PBE predicts that the neutral Te vacancy (V_Te) (site 2 of 3) in a sheet of ordered Sb2S1.5Te1.5 (20-atom supercell, referenced to the pure elements) has an E_form of 1.25 eV.
MACE-MPA-0 (machine-learned potential) gives a neutral P vacancy in NiP3 [Im-3] (32-atom cell, Ni-rich) an E_form of 1.15 eV.
r²SCAN predicts that the neutral Ta vacancy (V_Ta) (next to 4 Ge, 2 Si and 6 Ta) in orthorhombic ordered TaSi0.5Ge0.5 [Pmm2] (32-atom supercell, referenced to the pure elements) has an E_form of 2.25 eV.
r2SCAN+rVV10 predicts that the neutral O vacancy (V_O) in cubic strontium titanium trioxide [Pm-3m] (40-atom supercell, referenced to the pure elements) (remark: doubtful: it includes the strain energy of another functional's geometry) has an E_form of 6.14 eV.